DFT results

When the reaction O-H* + LaCp3 → O-La(C5H5)2* + CpH (LaCp3 = tris(cyclopentadienyl)lanthanum) at a full inhibitor layer of (dimethylamino)trimethylsilane (bound by SiMe3(NMe2) + H* → SiC3H9* + C2H7N; 2.5 per nm²) on amorphous HfO2 with 6.7×10¹⁴ OH/cm² (10 Pa gas pressure, 1.19 nm² cell) is calculated with transition-state theory on optB88-vdW//r²SCAN+rVV10 (remark: not checked against measurements; one patch of a glass that a learned potential made; with estimated vibrations), the log10 of the net rate per site in s⁻¹ at 150 °C, for this reaction in the absence of competing ones is -12.1, the log10 of the net rate per site in s⁻¹ at 250 °C, for this reaction in the absence of competing ones is -8.9 and the log10 of the net rate per site in s⁻¹ at 350 °C, for this reaction in the absence of competing ones is -7.8.